Calculated properties

With DFT-r2SCAN, we obtain for Y6Ir2Ge (space group Immm, #71) an ε_1 at 633 nm of 0.92 and an imaginary part of the relative permittivity at 633 nm of 19.

Calculations on Na3(CO3)2 (space group Pnnm, #58) with DFT-HSE06 yield a computed band gap of 0.00 eV.